Computed values

When an unsupported 6-cation-layer Hf0.5Zr0.5O2 (010) slab cleaved from the monoclinic P21/c phase (alternating planes of hafnium and zirconium, subjected to a biaxial strain of +3%, pristine surfaces) is calculated with r2SCAN+rVV10 (remark: not checked against measurements), the effective coordination number in cation layer 1 from the surface, averaged over both faces is 5.2, the effective coordination number in cation layer 2 from the surface, averaged over both faces is 6.4 and the effective coordination number in cation layer 3 from the surface, averaged over both faces is 6.45.

We ran r2SCAN+rVV10 on free-standing SnO2(001) (α-PbO2-type parent phase, Pbcn, No. 60, thickness of 10 cation layers) (indexed with a = 4.7 Å, b = 5.7 Å, c = 5.2 Å, no adsorbates) (remark: not checked against measurements) and found that its effective coordination number in cation layer 1 from the surface, averaged over both faces is 4.8, its effective coordination number in cation layer 2 from the surface, averaged over both faces is 6.0, its effective coordination number in cation layer 3 from the surface, averaged over both faces is 6.0, its effective coordination number in cation layer 4 from the surface, averaged over both faces is 6.0 and its effective coordination number in cation layer 5 from the surface, averaged over both faces is 6.0.